DFT results

Crystal, Space group, Functional, Modulus of elasticity in shear [GPa], Modulus of elasticity in tension [GPa]
BiSc2SbO8, Cm, r2SCAN+rVV10, 84, 219